Calculated properties

* AgSbO3 in C2/m, (001) surface: r2SCAN surface energy σ 0.04 J m-2
* Te4O9 in R-3, Sb on Te's site: r2SCAN+rVV10, against HSE06's band edges trap depth of the deepest defect level, relative to the nearest band edge 1.65 eV, donor ionization energy ΔED from the conduction band edge 2.01 eV, depth of the impurity acceptor level above the top of the valence band 1.65 eV
* CsGa4O(OH)3F8 in #6: HSE06 calculated band gap in the presence of spin-orbit coupling 5.49 eV
* MgPd7Si2 in #139: r2SCAN shear modulus G 57 GPa, E-modulus 152 GPa